{"compound": "alpha-cristobalite SiO2(101) with 4.9 surface hydroxyls per nm² present as single silanols", "system": "reaction O-H* + Hf(MeCp)2Me(OMe) → O-Hf(MeCp)2Me* + MeOH (Hf(MeCp)2Me(OMe) = methoxo(methyl)bis(methylcyclopentadienyl)hafnium), lateral cell area 1.63 nm², under 10 Pa of gas", "method": "transition-state theory on rev-vdW-DF2//r²SCAN+rVV10", "remark": "this method missed its lab check on sticking probabilities", "Arrhenius activation energy of the surface reaction starting from the adsorbed state at 250 °C [eV]": 0.29, "log10 of the first-order rate constant for reaction of the adsorbed species, in s⁻¹, at 250 °C": 8.0, "log10 kr (reverse reaction, kr in s⁻¹) at 250 °C": 4.9, "lg of the reactive collision probability at the surface at 250 °C": -2.9}
{"compound": "wurtzite CoO(0001) with 5.7 bridging OH per nm² (a model of cobalt's native oxide), carrying the product of MoOF4 → MoOF3* + F*", "system": "reaction MoOF3* + H2 → MoHF3(OH)*, lateral cell area 1.40 nm², under 10 Pa of gas", "method": "transition-state theory on r²SCAN+rVV10", "remark": "not checked against measurements; the precursor's own reaction is doubtful; the product can fall back, so it assumes a further step that takes 1 s; with estimated vibrations", "common logarithm of the net per-site reaction rate in s⁻¹ at 150 °C, competition from other reactions ignored": -20.7, "common logarithm of the net per-site reaction rate in s⁻¹ at 250 °C, competition from other reactions ignored": -18.8, "common logarithm of the net per-site reaction rate in s⁻¹ at 350 °C, competition from other reactions ignored": -17.5, "common logarithm of the net per-site reaction rate in s⁻¹ at 450 °C, competition from other reactions ignored": -16.6}